Simulation summary

According to DFT (PBE), BaSrTiZrO6 (space group F-43m) (-2.4% biaxial strain in the (001) plane) has an energy relative to the unstrained structure of 17.68 meV per atom and a mean in-plane stress σ_∥ (positive = tensile) of -8.989 GPa.
According to DFT (PBEsol), zinc tin trioxide (space group #155) (+1% (0001) biaxial strain) has an energy relative to the unstrained structure of 2.117 meV per atom and a mean in-plane stress σ_∥ (positive = tensile) of 3.191 GPa.
According to MACE-MPA-0 (machine-learned potential), TiNbVN₃ (space group #44) (+3% (100) biaxial strain) has an energy relative to the unstrained structure of 20.93 meV per atom and a mean in-plane stress σ_∥ (positive = tensile) of 11.10 GPa.
At the DFT-LDA level, TaNbVN₃ (space group #156) (+3% strain along the [0001] axis, no transverse cell relaxation) shows an energy relative to the unstrained structure of 22.00 meV per atom and a σ_uniaxial (tensile > 0) of 24.42 GPa.
At the DFT (PBE) level, Ruddlesden-Popper Sr₃Mo₂O₇ (-2% (001) biaxial strain) (remark: doubtful) shows an energy relative to the unstrained structure of 11.47 meV per atom.
At the PET-MAD-S 1.6+D3(BJ) (machine-learned potential) level, CdHgBr4 (space group P-4m2) (+0.75% biaxial strain in the (001) plane) shows an energy relative to the unstrained structure of 0.279 meV per atom and a mean in-plane stress σ_∥ (positive = tensile) of 0.177 GPa.
According to GFN1-xTB (tight binding), HfTi₃O₈ (space group #12) (+1.2% (001) biaxial strain) has an energy relative to the unstrained structure of 2.069 meV per atom and a mean in-plane stress σ_∥ (positive = tensile) of 2.866 GPa.
According to r2SCAN meta-GGA, wurtzite InN (space group P63mc) (+3% uniaxial strain along [0001]) has an energy relative to the unstrained structure of 7.905 meV per atom and a σ_uniaxial (tensile > 0) of 5.641 GPa.